Simulation summary

When a free-standing (010) film of 6 cation layers cut from polar orthorhombic (Pca21) HfO2 (polar axis c, with 2 NH3 taken up on each face per 26 Å² cell) is calculated with r2SCAN+rVV10 (remark: not checked against measurements), the surface stress σ_s parallel to the 5.04 Å side of the cell (+ tensile, − compressive) is -1.82 N/m and the surface stress perpendicular to the 5.04 Å cell edge (tensile positive) is -0.41 N/m.